First-principles data

With HSE06 with spin–orbit coupling, we obtain for ZrAg₂BaS₄ (space group I222) a undoped Seebeck coefficient (900 K) of 387 μV/K. With PBEsol with spin–orbit coupling, we obtain for Pt5InAs (space group P4/mmm) a highest phonon energy of 30 meV. With r²SCAN with spin–orbit coupling, we obtain for conduction-band electrons in DyLi₃Sb₂ (space group P-3m1) (remark: The undoped crystal's own electrons and holes change the coefficient by 10 μV/K or more up to 10²⁰ per cm³ at 300 K, up to 10²⁰ at 600 K and up to 10²⁰ at 900 K, and the second set's often at heavier doping and lower temperature too. Those values hang on the overlap, and on giving electrons and holes the same relaxation time. r2SCAN can close a real gap. In the DFT code and without spin-orbit coupling, HSE06 gives these bands a gap of 0.12 eV) a Seebeck coefficient at 600 K (doping 1e+18 per cm³) of -36 μV/K, a Seebeck coefficient at 600 K (doping 1e+19 per cm³) of -48 μV/K, a Seebeck coefficient at 600 K (doping 1e+20 per cm³) of -115 μV/K and a Seebeck coefficient at 600 K (doping 1e+21 per cm³) of -79 μV/K. With DFT (r2SCAN), we obtain for ZnCa₂AsP (space group Cmc2₁) an elastic constant (C44) of 33.6 GPa, an elastic constant (C55) of 44.2 GPa and an elastic constant (C66) of 43.4 GPa. Calculations on CrPSeS₃ (space group C2/m) with r²SCAN+rVV10 yield a nearest neighbours (P–S) of 2.02 Å, a nearest neighbours (P–Se) of 2.26 Å and a nearest neighbours (Cr–S) of 2.39 Å. With DFT (r2SCAN), we obtain for the Sn 3d core level of SnCu₃ (space group P6₃/mmc) (reference: white tin, in space group 141) a binding energy from the Fermi level of 485.13 eV, a binding energy shift of 0.23 eV, an initial state part of the shift of 0.09 eV and a screening part of the shift of 0.14 eV. With DFT (r2SCAN), we obtain for Bi₄Pd₄Zr₃ (space group I-42m) a rms displacement along one axis at 298 K (Zr) of 0.076 Å, a rms displacement along one axis at 298 K (Pd) of 0.083 Å and a rms displacement along one axis at 298 K (Bi) of 0.082 Å. With DFT (r2SCAN), we obtain for Al₃ErC₃ (space group P6₃/mmc) (remark: without LO-TO splitting) a top optical phonon of 850 cm-1. Calculations on conduction-band electrons in CuAgY₂O₄ (space group P-6m2) with r²SCAN with spin–orbit coupling yield a highest power factor over relaxation time (300 K) of 3.7 ×10¹⁰ W/(m K² s), a highest power factor over relaxation time (600 K) of 7.2 ×10¹⁰ W/(m K² s) and a highest power factor over relaxation time (900 K) of 10 ×10¹⁰ W/(m K² s). With r²SCAN with spin–orbit coupling, we obtain for conduction-band electrons in PbAs₂O₆ (space group P-31m) a highest power factor over relaxation time (300 K) of 2.4 ×10¹⁰ W/(m K² s), a highest power factor over relaxation time (600 K) of 6.6 ×10¹⁰ W/(m K² s) and a highest power factor over relaxation time (900 K) of 12 ×10¹⁰ W/(m K² s). Calculations on CdMg₂O₃ (space group Cc) with DFT (r2SCAN) (remark: signs depend on the cell's orientation) yield an electrons' part of the Pockels coefficient (r33) of -1.94 pm/V, an electrons' part of the Pockels coefficient (r11) of 0.74 pm/V, an electrons' part of the Pockels coefficient (r62) of -0.81 pm/V, an electrons' part of the Pockels coefficient (r21) of -0.81 pm/V, an electrons' part of the Pockels coefficient (r13) of 0.33 pm/V and an electrons' part of the Pockels coefficient (r23) of 0.35 pm/V. With DFT (r2SCAN), we obtain for Sr₃GeO₅ (space group I4cm) a largest longitudinal e of 2.09 C/m², a largest longitudinal d of 17.8 pC/N, a largest shear d of 15.3 pC/N, a size of hydrostatic d of 11.9 pC/N, a largest longitudinal g of 64.0 mV m/N and a largest thickness coupling k2 of 11.6 %. Calculations on Ga₂MgTe₃Se (space group P1) with r²SCAN+rVV10 and r²SCAN yield an electron Frohlich coupling of 0.535, an electron polaron binding of 15 meV, an electron polaron mass of 0.44 m_e and a mean longitudinal polar phonon of 28 meV. Calculations on NbBi₂AgO₆ (space group P2₁/c) with DFT (r2SCAN) (remark: has imaginary modes; without LO-TO splitting) yield a top optical phonon of 783 cm-1. Calculations on TiYSbO₆ (space group P-31c) (at 600 K) with DFT (r2SCAN) yield a frequency below which heat is carried in 100 nm grains (50%) of 79 cm-1 and a frequency below which heat is carried in 100 nm grains (90%) of 237 cm-1. With r²SCAN with spin–orbit coupling, we obtain for positive charge carriers (holes) in TiSrTeO₆ (space group P312) (remark: The holes are so heavy that they may hop rather than move in bands, which the calculation assumes) a Seebeck coefficient at 300 K (doping 1e+18 per cm³) of 785 μV/K, a Seebeck coefficient at 300 K (doping 1e+19 per cm³) of 587 μV/K, a Seebeck coefficient at 300 K (doping 1e+20 per cm³) of 388 μV/K and a Seebeck coefficient at 300 K (doping 1e+21 per cm³) of 187 μV/K. With DFT (r2SCAN), we obtain for B19 PtV a mean phonon frequency (V) of 222 cm-1 and a mean phonon frequency (Pt) of 130 cm-1. Calculations on AgTlTeO₃ (space group Iba2) with r²SCAN+rVV10 (remark: without LO-TO splitting) yield a top optical phonon of 727 cm-1. With r²SCAN with spin–orbit coupling, we obtain for positive charge carriers (holes) in ordered Sn₀.₈Ge₀.₂Se (space group I4) (remark: The undoped crystal's own electrons and holes change the coefficient by 10 μV/K or more up to 10¹⁹ per cm³ at 600 K and up to 10²⁰ at 900 K, and the second set's often at heavier doping and lower temperature too. Those values hang on the gap, and on giving electrons and holes the same relaxation time. r2SCAN usually makes a gap too narrow. HSE06 gives these bands a gap of 0.34 eV) a Seebeck coefficient at 300 K (doping 1e+18 per cm³) of 421 μV/K, a Seebeck coefficient at 300 K (doping 1e+19 per cm³) of 239 μV/K, a Seebeck coefficient at 300 K (doping 1e+20 per cm³) of 101 μV/K and a Seebeck coefficient at 300 K (doping 1e+21 per cm³) of 40 μV/K. Calculations on conduction-band electrons in TlBSe₃ (space group Cc) with HSE06 with spin–orbit coupling yield a Seebeck coefficient at 900 K (doping 1e+18 per cm³) of -603 μV/K, a Seebeck coefficient at 900 K (doping 1e+19 per cm³) of -407 μV/K, a Seebeck coefficient at 900 K (doping 1e+20 per cm³) of -223 μV/K and a Seebeck coefficient at 900 K (doping 1e+21 per cm³) of -83 μV/K. Calculations on Sr2Ni3CuSi2 (space group P3m1) with DFT (r2SCAN) yield a superconducting temperature at other mu star (0.10) of 0.00 K and a superconducting temperature at other mu star (0.16) of 0.00 K. Calculations on molybdenum tribromide (space group P6₃/mcm) (at 600 K) with r²SCAN+U+rVV10 yield a cubic forces at classical thermal displacements percent of harmonic of 27, a four phonon percent of heat carrying phonons scattering of 41 and a tunnelling percent of conductivity of 4. Calculations on RhTaSi (space group Pnma) with HSE06 with spin–orbit coupling yield a undoped Seebeck coefficient (c, 300 K) of 10 μV/K, a undoped Seebeck coefficient (c, 600 K) of 7 μV/K and a undoped Seebeck coefficient (c, 900 K) of 3 μV/K. Calculations on conduction-band electrons in ZnCdTeSe (space group R3m) with HSE06 with spin–orbit coupling yield a Seebeck coefficient at 300 K (doping 1e+18 per cm³) of -227 μV/K, a Seebeck coefficient at 300 K (doping 1e+19 per cm³) of -79 μV/K and a Seebeck coefficient at 300 K (doping 1e+20 per cm³) of -22 μV/K.